Calculated properties

CuNiSbS3 in P212121, (010) surface, 7.4 Å film / r2SCAN+SOC / ionization energy 5.33 eV
ZrS$_{2}$I$_{2}$ in C2/m, No. 12, 2D form, 4-layer-thick film / r2SCAN+D3(BJ)-ATM / ionization energy 6.25 eV
SrZnAsF(1 0 0) in P4/nmm, No. 129, 4.1 Å thick / vdW-DF-C09 / ionization energy 4.13 eV
Mg2GeSiO6 in P21/c, (010) surface, 10.1 Å film / MS0 / ionization energy 6.46 eV
In$_{3}$Ga$_{3}$STe$_{5}$, 2D form / r2SCAN-L (remark: doubtful) / ionization energy 5.31 eV
alpha-Rb2Te in Pnma, (010) surface, 5.5 Å film / DFT-r2SCAN / ionization energy 2.58 eV [measured: Rb2Te (phase not stated): ionisation energy 3.7 eV (photoemission threshold)]
LiCaAs(0 0 1) in Pnma, No. 62, 11.8 Å thick / DFT-r2SCAN / ionization energy 2.69 eV
Mg$_{2}$C$_{3}$(1 0 0) in C2/m, No. 12, 14.0 Å thick / DFT-PBEsol / ionization energy 4.05 eV
BaLaNiRuO6 in I-4, (100) surface, 11.1 Å film / DFT-HSE06 / ionization energy 6.27 eV
BaTiO$_{3}$(0 0 1) in C2/c, No. 15, 5.9 Å thick / DFT-HSE06 / ionization energy 6.43 eV
HfZrS2Se2 in Cm, sheet, 2 layers / HSE06+D3 (remark: doubtful) / ionization energy 6.40 eV
Ag$_{2}$HgSiSe$_{3}$Te(0 1 0) in Cm, No. 8, 16.7 Å thick / DFT (LDA) / ionization energy 5.76 eV
BeCN2 in I-42d, (110) surface, 13.6 Å film / DFT (LDA) / ionization energy 6.61 eV
Cd$_{4}$ZnS$_{4}$Te(1 0 0) in I$\bar{4}$m2, No. 119, 4.1 Å thick / DFT-r2SCAN / ionization energy 5.34 eV
CoPSe(0 1 0) in Pca2$_{1}$, No. 29, 11.1 Å thick / DFT-PBEsol / ionization energy 5.26 eV
zircon-type HoVO$_{4}$(1 1 0), 10.0 Å thick / DFT-HSE06 / ionization energy 8.65 eV
Cd$_{5}$OS$_{4}$(1 0 0) in I$\bar{4}$m2, No. 119, 6.1 Å thick / DFT-r2SCAN (remark: doubtful: the cells may differ in a second way, such as a distortion that only some of them made, so their differences needn't come from the stated change) / ionization energy 5.76 eV
MgZn$_{2}$SSe$_{2}$(1 0 0) in Imm2, No. 44, 9.9 Å thick / PBEsol+D3(BJ) / ionization energy 5.81 eV
LaFAt2 in R3m, sheet, 2 layers / HSE06+D3 (remark: doubtful: the result may have an error that comes from the set-up or the analysis) / ionization energy 6.35 eV
La$_{2}$CrO$_{6}$(0 0 1) in C2/c, No. 15, 16.0 Å thick / r2SCAN+rVV10 / ionization energy 5.18 eV
VSe2 in P-6m2, sheet, 2 layers / r2SCAN+D3(BJ) / ionization energy 5.56 eV
CdHg$_{2}$Te$_{3}$(1 0 0) in I$\bar{4}$m2, No. 119, 6.9 Å thick / DFT-r2SCAN / ionization energy 5.20 eV
Cu$_{2}$HgSiS$_{2}$Se$_{2}$(1 1 0) in Fmm2, No. 42, 8.3 Å thick / DFT-r2SCAN / ionization energy 5.68 eV
Ga$_{2}$Al$_{2}$N$_{3}$P(11$\bar{2}$0) in R3m, No. 160, 4.9 Å thick / DFT-HSE06 / ionization energy 5.34 eV